First-principles data

Formula	Space group	Theory	Remark	Volume [Å³ per atom]
BaAu2SiSe2Te2	#5	DFT (LDA)	doubtful: it relaxed to a cell whose proportions differ from the given one's by over 8%	27.7
Ag2HfBr6 (silver hafnium bromide)	#162	r2SCAN+rVV10	-	28.7